(2×2)-O/Ru(0001) (0.25 ML, hcp hollow), C atom (bonded to 3 H and C) of intact adsorbed BuOH, coverage 0.99 × 10¹⁴ cm⁻²; RPBE ΔSCF on r²SCAN+rVV10 geometries (remark: not checked against measurements; the hole is probably overscreened in this small cell); core-level C 1s binding-energy shift (relative to C bonded to 3 H and C in gaseous BuOH, after adding the adsorbate-free surface's work function): -0.81 eV
gaseous InH3(NMe3), name: trihydrido(trimethylamine)indium; ωB97M-V without VV10//ωB97X-D3(BJ); dipole moment: 4.46 D
gaseous SiMe(NH2)3, name: triamino(methyl)silane; ωB97M-V without VV10//ωB97X-D3(BJ) (remark: not checked against measurements); mean static electronic polarizability: 9.71 Å³
reaction Ti(Cp)* → Ti(cyclo[CCHCHCHCH])* + H* on Si-terminated C54-TiSi2(111); optB88-vdW//rev-vdW-DF2 (remark: the same calculation in rev-vdW-DF2 missed its lab check; the barrier may be too low, as DFT didn't follow the whole path); activation barrier from the adsorbed reactant: 1.94 eV
W (110), bare, reaction Hf(NMe2)4 → C8H23HfN4* + H* (by C-H scission; Hf(NMe2)4 = tetrakis(dimethylamido)hafnium) at a full inhibitor layer of methoxytrimethylsilane (bound by SiMe3(OMe) → SiC4H11O* + ½ H2; 2.7 per nm²), 1.48 nm² periodic slab, gas held at 10 Pa; transition-state theory on optB88-vdW//r²SCAN+rVV10 (remark: not checked against measurements; an unconfirmed saddle; with estimated vibrations); Arrhenius activation energy of the reaction from the adsorbed state (250 °C): 1.24 eV; log10 of the rate constant of the reaction from the adsorbed state in s⁻¹ (250 °C): -3.4; log10 of the reverse rate constant in s⁻¹ (250 °C): 8.6; log10 of the reaction probability per collision (250 °C): -15.9
SiH2(NEt2)2 adsorbed on hydroxylated monoclinic HfO2(-111), with 2.3 terminal OH and 2.3 bridging OH per nm², molecular adsorption, coverage 0.57 nm⁻²; ωB97M-V//r²SCAN+rVV10 (remark: not checked against measurements); adsorption energy (negative if bound): -1.57 eV
O_i in a-In-Ga-Zn-O (In:Ga:Zn = 1:3:2), at a site where it rests at charge 0 as a peroxide ion, with O bonded to Ga at 1.87 Å, Zn at 2.13 Å, In at 2.46 Å, and O bonded to In at 2.18 Å, In at 2.26 Å, Fermi level at the conduction band minimum, against ½O2; r²SCAN (remark: a learned potential made the glass; not checked against measurements, and a related check on crystals missed; one site in one model); formation energy (charge 0): 0.61 eV; formation energy (charge -2): -1.31 eV
4H-silicon carbide (#186), O_i-F_C complex, 4H polytype, charge 0, spin 1/2, on the quasi-cubic site of C, about Cs symmetry, nucleus: Si with 4 C at 1.88 to 1.92 Å, 2.85 Å from the atom with the most spin, mean of 2 alike; HSE06 (remark: probably depends on the cell's size); net spin on the atom (in its Voronoi cell): 0.047 electrons; net s spin on the atom (in its PAW sphere): 0.003 electrons; net p spin on the atom (in its PAW sphere): 0.008 electrons; net d spin on the atom (in its PAW sphere): 0.007 electrons
a-InGaZnO4 model prepared by cooling at 3 K/ps, Zn atom (neighbours O at 1.84, 1.88 and 2.01 Å; nearest metal Ga at 3.13 Å; 2.01 Å from the defect) at an O vacancy (charge +1; the missing O was bonded to 1 In, 1 Ga and 1 Zn; nearest metals In at 2.0 Å, Zn at 2.0 Å, Ga at 2.6 Å, Ga at 3.2 Å and In at 3.8 Å); r²SCAN (remark: not checked against measurements; a learned potential made the glass; it may ionize in a larger cell; the isotropic part lacks core polarization; this form is never the stable one in HSE06); isotropic ⁶⁷Zn hyperfine coupling: 41.9 MHz; principal ⁶⁷Zn hyperfine value (smallest in size): 38.6 MHz; principal ⁶⁷Zn hyperfine value (middle in size): 40.9 MHz; principal ⁶⁷Zn hyperfine value (largest in size): 46.2 MHz
2H-tungsten diselenide, Zn_W defect; DD-RSH-CAM; distance from the Zn atom to its nearest neighbour, Se (charge -2): 2.56 Å; displacement of the Zn atom from the lattice site (charge -2): 0.08 Å
second transition structure in the reaction where the OH⁻ anion cleaves the Si–N bond of Si(OH)3–NH2 (a molecular model of silicon nitride) in water, no further explicit waters, etchant at 1 mol/L, associative path; at this point: Si-N breaks; B3LYP-D4/C-PCM; Si-N distance (bond to the leaving group): 2.398 Å; magnitude of the imaginary frequency: 177 cm-1
amorphous 2:1:1 indium-gallium-zinc oxide, In atom (bonded to 5 O; to 6 O without the defect; 2.36 Å from the defect) at an O vacancy (charge +2; the missing O was bonded to 3 In and 1 Zn; nearest metals In at 2.4 Å, Zn at 2.5 Å, In at 2.6 Å, In at 2.6 Å and In at 3.4 Å); r²SCAN (remark: not checked against measurements; a learned potential made the glass; without the cell's charged background, about 0.2 eV higher per unit of positive charge; with the core hole its sign may differ); initial-state In 1s binding-energy shift (relative to its element's mean in the defect-free film): 0.06 eV; initial-state In 1s binding-energy shift (relative to the same atom without the defect): 0.41 eV